When the aqueous conversion of [MoO(C6H5O7)(H2O)2] (distorted octahedral, doublet, ligand bound by 1 alcohol O and 2 carboxyl O, protonated at carboxyl O) to [MoO(C6H6O7)(OH)(H2O)] (octahedral, doublet, ligand bound by 1 alcohol OH and 2 carboxyl O, protonated at carboxyl O and coordinated alcohol O) (balanced by liquid water; ligand, in any protonation state: citrate) is calculated with PBE0-D3(BJ)/SMD//B3LYP-D4 with no outer waters (remark: not checked against measurements), the standard Gibbs energy change at 25 °C is -3.4 kJ/mol.